Computed values

PBEsol run on SiO2: α-quartz with 1 N and 3 O added, in charge state −1, structure 547f83 finished: energy relative to the starting structure = -7.80 eV
PBEsol run on Si: the Si(001) surface with 4 Cl added and 2 Si removed, structure fdf3bf finished: energy relative to the starting structure = -0.78 eV
PBEsol run on HfO2: monoclinic HfO2 with 2 N and 1 Si added, and 1 Hf and 1 O removed, structure b3cdc1 finished: energy relative to the starting structure = -1.14 eV
PBEsol run on Al2O3: the α-Al2O3(0001) surface with 1 C, 1 F, 1 O and 1 H added, structure 6f44d2 finished: energy relative to the starting structure = -8.60 eV
r2SCAN run on ZrO2: monoclinic ZrO2 with 3 C and 1 H added, and 2 O removed, in charge state +1, structure c08b47 finished: energy relative to the starting structure = -0.82 eV
PBEsol run on MoS2: monolayer MoS2 with 1 Cl, 1 N and 1 H added, and 1 S removed, structure 913f02 finished: energy relative to the starting structure = -1.70 eV
r2SCAN run on SiC: 4H-SiC with 1 N added, and 1 C and 1 Si removed, in charge state −1, structure b1f64d finished: energy relative to the starting structure = -2.91 eV
PBEsol run on GaN: GaN with 2 Mg, 1 O and 2 H added, and 2 Ga and 1 N removed, in charge state −1, structure 53898b finished: energy relative to the starting structure = -2.56 eV